Computed values

Compound & Space group & System & Method & Remark & Result \\
\hline
KAsTeO6 & P-31c & - & DFT-r2SCAN & - & V/N 15 Å³/atom \\
NiIn3 & Cm & (001) surface, no spin & RPBE & - & surface energy σ 0.5 J m-2 \\
Pb4MgO5 (lead magnesium oxide) & I-4 & - & r2SCAN+rVV10 & - & magnetic moment per atom 0.0 μ_B/atom \\
Zr2SnO5 (zirconium tin oxide) & P21/c & - & DFT-r2SCAN & - & V/N 13 Å³/atom \\
Sr32Ge8N31Cl & P1 & (-111) surface & DFT-r2SCAN & may be polar & surface energy σ 0.7 J m-2 \\
lanthanum monosilicate & P21/c & ion: Cu, by: interstitial, directions: 1 & HSE06 (on a learned potential's structures, which DFT didn't relax again where its forces were small, with any size correction from that potential's own relaxations, and in HSE06's lattice) & - & HSE06 migration barrier of interstitial Cu along the lowest-energy path 0.76 eV \\
Ir2B (iridium boride) & P21/m & - & DFT-r2SCAN & - & calculated electronic band gap 0.0 eV \\
Y4Hf6Ga2N5 (yttrium hafnium gallium nitride) & C2/m & - & DFT-PBEsol & - & heat of formation -1.3 eV atom⁻¹ \\
Al2ZnLiCsTe5 & P2221 & - & HSE06+D3 & - & V/N 30 Å³/atom \\
Al2Mg3BaSi2O10F2 & P-1 & - & DFT-r2SCAN & - & heat of formation -3.3 eV atom⁻¹ \\
Pb2Cu6Sc2Ba3O5 & Pmm2 & - & DFT-r2SCAN & - & heat of formation -1.8 eV atom⁻¹ \\
cubic potassium bismuthate(100) & Pn-3 & - & DFT-r2SCAN & - & surface energy σ 0.7 J m-2 \\
trirutile-type nickel tantalate & - & - & r2SCAN+U & - & calculated electronic band gap 3.4 eV \\
La2TiO5 & P21/c & - & DFT-HSE06 & - & heat of formation -3.5 eV atom⁻¹ \\
GaSr4NaAs2Te3(102) & P21/c & - & r2SCAN+rVV10 & - & surface energy σ 0.5 J m-2 \\
TiNb3WOsB4 & Pm & - & DFT-r2SCAN & - & calculated density 10.41 g cm⁻³; E_hull (compound itself excluded from the hull) 41 meV per atom; crystal binding energy relative to isolated atoms 7.21 eV atom⁻¹; density of states at the Fermi level 0.43 per eV per atom \\
LiMg2GaTe4 & I-42m & - & r2SCAN+rVV10 & - & magnetic moment per atom 0.0 μ_B/atom \\
Ag2Nb2O7 & R3m & - & DFT-r2SCAN & - & magnetic moment per atom 0.0 μ_B/atom \\
SnV9O25 (tin vanadium oxide) & P-1 & - & r2SCAN+U & - & bulk elastic modulus 39 GPa \\
ordered InSe0.5S0.5 & P3m1 & - & r2SCAN+rVV10 & - & Eb (hydrogenic acceptor) 113.6 meV; aB* of a hydrogen-like acceptor 7.0 Å; donor level depth EC − ED (hydrogenic model) 35.1 meV; effective Bohr radius of a hydrogenic donor 22.2 Å; static dielectric constant for point-charge screening 9.3 \\
CeMgZr3N6 (cerium magnesium zirconium nitride) & Cmc21 & (001)-oriented surface & DFT-r2SCAN & may be polar & surface energy σ 1.4 J m-2 \\
B9C3N8 & R-3m & - & DFT-r2SCAN & - & calculated density 2.15 g cm⁻³; E_hull (compound itself excluded from the hull) 52 meV per atom; crystal binding energy relative to isolated atoms 6.90 eV atom⁻¹ \\
Ti2O3F2 & Cmmm & - & r2SCAN+rVV10 & - & calculated density 3.41 g cm⁻³; E_hull (compound itself excluded from the hull) 22 meV per atom; crystal binding energy relative to isolated atoms 6.36 eV atom⁻¹ \\
Ti-Pt-Zn compound TiPt2Zn & I4/mmm & (114)-oriented surface & DFT-r2SCAN & - & vacuum work function 4.4 eV \\